Calculated properties

Compound  Space group  System  Theory  Result
ordered Si0.5Ge0.125Sn0.375  Cm  neutral missing Si atom (site 2 of 3), 32-site supercell  DFT (PBE)  mean outward relaxation of the nearest neighbours around the defect -0.230 Å; largest displacement of a host atom 0.458 Å
Mo2SSe3  P3m1  neutral Mo vacancy (next to 3 S and 3 Se), 24-atom cell, from the pure elements  PBE+D3(BJ)  energy of formation 5.8 eV
(010) CdHgZnTe3 surface  Cm  4.6 Å thick  HSE06@PBE  EA 3.3 eV
Ca2SnPCl3  P4/mmm  -  DFT (PBE)  a-axis lattice constant 5.798 Å; lattice parameter c 5.710 Å
(11-20) ordered Cd0.5Mg0.5S0.5Te0.5 surface  P3m1  8.6 Å thick  GLLB-SC  calculated minimum direct band gap 3.458 eV
SbAsP2  P1  -  PBE+D3(BJ)  volume per atom 21 Å³ per atom
ordered Ga0.5Al0.5As0.5P0.5  I2_12_12_1  -  DFT (r2SCAN)  volume per atom 22 Å³ per atom
NaZnSb  -  (100) film, about 11 Å thick, with In for the outermost Na  DFT (r2SCAN)  density of states N(E) averaged over approximately E_F ± 0.2 eV 0.219 states/eV per atom
(010) AuCuSb surface  Pmm2  10.5 Å thick  DFT-LDA  density of states N(E) averaged over approximately E_F ± 0.2 eV 0.339 states/eV per atom
Li3Ag5  P3m1  substitutional Zn impurity at the Ag site (site 4 of 5), 5% Zn-doped  DFT (PBE)  density of states N(E) averaged over approximately E_F ± 0.4 eV 0.307 states/eV per atom
NbSe2 (niobium diselenide)  P6_3/mmc  nanosheet, N = 2 layers  PBE+D3(BJ)  density of states N(E) averaged over approximately E_F ± 0.2 eV 0.748 states/eV per atom
ordered Cd0.5Mg0.5Cl2  C2/m  nanosheet, 1L  PBE0  calculated minimum direct band gap 6.429 eV